{"compound": "initially adsorbate-free Cu(100) slab with Cl added at an areal density of 7.9 nm⁻²", "system": "recoil ejection of Cu from the surface, outward normal kick of 6.237 eV, Cu site with 8 Cu-Cu and 2 Cu-Cl bonds to the surface, 1.66 Å down from the uppermost atom, 1.01 nm² surface cell at 0 K, one trajectory", "method": "r2SCAN molecular dynamics", "angle of its flight from the normal (as the CuCl2 comes clear) [degrees]": 4, "kinetic energy of its lateral motion (as the CuCl2 comes clear) [eV]": 0.00, "kinetic energy of its rotation and vibration (as the CuCl2 comes clear) [eV]": 1.11, "kinetic energy of the slab (as the CuCl2 comes clear) [eV]": 0.17, "largest displacement in the slab (as the CuCl2 comes clear) [Å]": 0.39}